Simulation summary

r²SCAN gives the (001) surface of YB2C2 (P4/mbm) a work function φ of 2.90 eV.
r²SCAN predicts that a (111)-oriented ZrNbOs2 surface (Fm-3m) has a work function φ of 3.17 eV.
r²SCAN gives the (103) surface of V2Al (I4/mmm) a work function φ of 4.43 eV.
r2SCAN+rVV10 gives a (111)-oriented full-Heusler YPd2Sb surface a work function φ of 4.69 eV.
r2SCAN+rVV10 predicts that the (0001) surface of YHBr (R-3m) has a work function φ of 3.30 eV.
r²SCAN predicts that a (100)-oriented cubic Laves phase ThRu2 surface has a work function φ of 3.55 eV.
r²SCAN predicts that a (110)-oriented Sc2NiRh surface (Fm-3m) (spin polarisation off) has a work function φ of 3.88 eV.
r²SCAN gives the (100) surface of YNi2 (Fd-3m) (no spin) a work function φ of 3.29 eV.
r²SCAN gives a (112)-oriented MgCu2Si2 surface (I4/mmm) a work function φ of 4.66 eV.
r²SCAN gives a (111)-oriented La3Mg surface (Pm-3m) a work function φ of 3.09 eV.
r²SCAN predicts that the (01-11) surface of Ni2ZnAl2 (P-3m1) (no spin) has a work function φ of 4.46 eV.
r²SCAN gives a (001)-oriented YAu2Si2 surface (I4/mmm) a work function φ of 4.36 eV.
r²SCAN predicts that a (110)-oriented cementite-type Pd3P surface has a work function φ of 4.99 eV.
r²SCAN predicts that a (110)-oriented Heusler Ni2NbAl surface (spin polarisation off) has a work function φ of 4.33 eV.
r²SCAN gives a (110)-oriented CsCl-type RhGa surface a work function φ of 4.93 eV.
r²SCAN predicts that a (110)-oriented Heusler ScNi2Sn surface (spin polarisation off) has a work function φ of 3.91 eV.